When hexagonal PtBaC₃ (P6/mmm, No. 191) is calculated with r2SCAN, the phonon-limited resistivity at 300 K along the most conductive direction (r2SCAN) is 4.45 μΩ·cm, the ρ_max/ρ_min over crystal directions in r2SCAN is 21.94, the phonon-limited resistivity at 77 K from the Ziman formula (r2SCAN) is 1.04 μΩ·cm, the r2SCAN phonon-limited TCR at 300 K is 0.511 % per K, the Drude relaxation time at 300 K (r2SCAN) is 44.0 fs and the unscreened plasma frequency ω_p from the r²SCAN functional is 4.13 eV. When cubic PtSiS (P2₁3, No. 198) is calculated with r2SCAN, the ΔE_f is -0.8 eV/atom. When scheelite-type CaMoO4 (I41/a) is calculated with r2SCAN, the electron density-of-states effective mass is 3.05 m₀, the m*_e along the lightest axis is 2.49 m₀, the heaviest principal electron mass is 5.25 m₀, the CB to CB+1 separation ΔE at the CBM k-point is 0.42 eV, the hole density-of-states effective mass is 6.05 m₀ and the effective hole mass m_h* along the direction of smallest mass is 2.20 m₀. We ran r2SCAN on orthorhombic PdSiS (Pca2₁, No. 29) and found that its net magnetic moment μ is 0.0 μB per atom. We ran r2SCAN, of the electrons alone, at long wavelengths on LiAgSn2Te3 (R3m) and found that its birefringence Δn is 0.712 and its refractive index is 4.610. We ran r2SCAN+rVV10 on α-PbF₂ (Pnma, No. 62) and found that its theoretical density is 8.72 g/cc, its energy relative to competing phases is -187 meV per atom and its cohesive energy per atom is 4.22 eV/atom. Experimentally, it has a density of 8.37 g/cm³ (α, PbCl2 type, X-ray) and a cohesive energy of 244.2 kcal/mol (PbCl2 type). We ran r2SCAN+D4 on monoclinic CdBi₂O₄ (C2/m, No. 12) and found that its total (electronic + ionic) dielectric constant is 28. When trigonal PbNa₂Cl₆ (P-31m, No. 162) is calculated with HSE06, the computed E_g is 2.3 eV. When tetragonal BeAgLiF₄ (I-4, No. 82) is calculated with HSE06, the computed E_g is 5.0 eV. We ran r2SCAN on RbCr3As3 (P21/m) and found that its atomic volume is 24 Å³/atom. When trigonal As₂Se₃ (P-3m1, No. 164) is calculated with r2SCAN+rVV10, the theoretical density is 5.50 g/cc and the cohesive energy per atom is 2.94 eV/atom. In experiments on As2Se3 (amorphous), the density is 4.6 g/cm³. In experiments on As2Se3 (phase not stated), the cohesive energy is 2.93 eV per atom (heats of formation). When orthorhombic NeTe₂ (Pmmm, No. 47) is calculated with optB86b-vdW, the ΔE_f is 0.2 eV/atom. When rhombohedral Ta₇Cs₈SbF₄₈ (R-3, No. 148) is calculated with r2SCAN, the ion-clamped dielectric constant is 2.04, the frequency of the lowest-lying optic mode at the zone centre is 15 cm-1 and the maximum phonon frequency ω_max at Γ (with NAC) is 686 cm-1. We ran r2SCAN+D4 on hexagonal SbBr₃ (P6₃/mmc, No. 194) and found that its conduction-band effective mass is 1.04 m₀. We ran HSE06 on trigonal Zn₂TlSbTe₄ (P-3m1, No. 164) and found that its computed E_g (direct) is 1.27 eV and its bandgap calculated with spin–orbit coupling (SOC) is 0.83 eV. We ran G0W0 with the Bethe-Salpeter equation (from r2SCAN) on ScInBr6 (R3) and found that its computed optical bandgap at the G0W0/BSE level is 4.06 eV, its G0W0-BSE energy of the first direct exciton is 4.06 eV and its computed exciton binding energy included in the optical gap is 0.81 eV.